Simulation summary

Task: estimate the r2SCAN meta-GGA result for TiNbB₂ (Amm2).
Answer: shear modulus 199 GPa and Young's modulus 469 GPa

Task: estimate the r²SCAN+rVV10 result for a (112̄0) slab of ordered Cd₀.₈Zn₀.₂Te (R3m).
Answer: ionization potential 5.51 eV

Task: estimate the r²SCAN+rVV10 result for a (213̄4) slab of PbSnTe₂ (R3̄m).
Answer: surface energy 0.38 J/m2

Task: estimate the HSE06, as a correction to r²SCAN+rVV10 result for a (0 0 1) slab of Mg(AsF₆)₂ (P4̄m2).
Answer: ionisation energy by HSE06 11.94 eV and electron affinity by HSE06 at the most stable face 4.14 eV

Task: estimate the r²SCAN+rVV10 result for a (1 0 1̄) slab of Bi₃SbS₆ (P2₁/m).
Answer: surface energy 0.35 J/m2

Task: estimate the r2SCAN meta-GGA result for LaNi₅Ge₃ (Cmcm).
Answer: formation energy -0.52 eV/atom

Task: estimate the r2SCAN meta-GGA result for Cu2As (P4/nmm).
Answer: shear modulus 33 GPa and Young's modulus 91 GPa

Task: estimate the r2SCAN meta-GGA result for a (0001) slab of μ-Nb₇Fe₆ (remark: on the Nb side of (0001), with the saddle 0.59 eV below the gas).
Answer: barrier to splitting gaseous H2O in r2SCAN 0.00 eV